Computed values

| Compound | Space group | Functional | Result |
|---|---|---|---|
| PbCe2Cl2 | P-3m1, #164 | r2SCAN+rVV10 | Ce spin moment magnitude (with SOC) 1.06 μ_B |
| Rb2CuAmCl6 | C2/m, #12 | r2SCAN+rVV10 | Cu spin moment magnitude (with SOC) 0.13 μ_B; Am spin moment magnitude (with SOC) 5.71 μ_B |
| Tl2AlCr2Se6 | C2/m, #12 | r²SCAN | Cr spin moment magnitude (with SOC) 2.89 μ_B; net spin magnetisation including spin-orbit coupling 5.58 μB per formula unit |
| RbWO(P2O7) | P21/c, #14 | r2SCAN+U | W spin moment magnitude (with SOC) 0.34 μ_B; net spin magnetisation including spin-orbit coupling 0.98 μB per formula unit |
| Fr2NaCaF6 | Fm-3m, #225 | r²SCAN | F spin moment magnitude (with SOC) 0.10 μ_B; net spin magnetisation including spin-orbit coupling 0.73 μB per formula unit |
| RbAgNpS3 | Cmcm, #63 | r2SCAN+rVV10 | Np spin moment magnitude (with SOC) 2.83 μ_B; net spin magnetisation including spin-orbit coupling 2.87 μB per formula unit |
| LiCuPtO4 | Imma, #74 | r²SCAN | Cu spin moment magnitude (with SOC) 0.99 μ_B |
| FeCoSb6 | C2/m | r²SCAN | Fe spin moment magnitude (with SOC) 1.52 μ_B |
| Cs2RbUS4 | P2/m, #10 | r2SCAN+rVV10 | U spin moment magnitude (with SOC) 1.07 μ_B |
| Heusler Ru2MnSn | - | r²SCAN | Mn spin moment magnitude (with SOC) 3.63 μ_B |
| MnAl2I2Br6 | C2/m, #12 | r2SCAN+U+rVV10 | Mn spin moment magnitude (with SOC) 4.56 μ_B |
| Mn2PaSe6 | C2/m, #12 | r2SCAN+rVV10 | Mn spin moment magnitude (with SOC) 3.62 μ_B; Pa spin moment magnitude (with SOC) 0.17 μ_B; net spin magnetisation including spin-orbit coupling 7.00 μB per formula unit |